Computed values

Task: estimate the r2SCAN meta-GGA result for an added oxygen atom in amorphous Ru$_{72}$B$_{28}$ (one simulation cell, energetically preferred site, four Ru atoms at 2.02, 2.06, 2.08 and 2.24 Å, ZPE neglected) (remark: not checked against measurements; a most stable site has a host atom moved to another place, and a lower one may have been missed; a learned potential made the glass).
Answer: solution energy per atom at the energetically most favourable site, relative to spin-triplet O$_2$(g) -0.97 eV

Q: What does RPBE on rescaled r²SCAN geometries give for an added oxygen atom in amorphous Ti$_{47}$N$_{33}$O$_{20}$ (one simulation cell, energetically preferred site, four Ti atoms at 1.88, 1.92, 2.02 and 2.09 Å, ZPE neglected) (remark: not checked against measurements; a learned potential made the glass)?
A: The solution energy per atom at the energetically most favourable site, relative to spin-triplet O$_2$(g) is -4.15 eV.

Q: What does RPBE on rescaled r²SCAN geometries give for an added oxygen atom in amorphous Ta$_{36}$Si$_{14}$N$_{50}$ (one simulation cell, energetically preferred site, four Ta atoms at 2.09, 2.23, 2.26 and 2.42 Å, ZPE neglected) (remark: not checked against measurements; a cell of the glass isn't fully settled; a most stable site has a host atom moved to another place, and a lower one may have been missed; a learned potential made the glass)?
A: The solution energy per atom at the energetically most favourable site, relative to spin-triplet O$_2$(g) is -3.63 eV.